{"compound": "1L AlInTe3 (α-In2Se3 prototype, bottom→top Te-Al-Te-In-Te)", "system": "coherent P reversal, clamped lattice, initial state: fourfold metal bottom, sixfold top, s = path length in all-atom coordinates, polar form = fourfold metal below", "method": "r2SCAN+rVV10", "remark": "not checked against measurements", "electrostatic potential step at s = 5.06 Å (vacuum above minus below) [V]": 1.18}
{"compound": "rutile SnO2", "space_group": "P42/mnm", "system": "iridium atom occupying a tin lattice site, charge +2, spin 1/2, about D2h symmetry, nucleus: Sn with 6 O at 2.04 to 2.16 Å, 3.75 Å from the atom with the most spin, mean of 4 alike", "method": "HSE06 hybrid DFT", "remark": "the isotropic part lacks core polarization", "isotropic ¹¹⁹Sn hyperfine coupling a [MHz]": 19.6, "axial ¹¹⁹Sn hyperfine coupling b (A∥ = a + 2b) [MHz]": 0.65}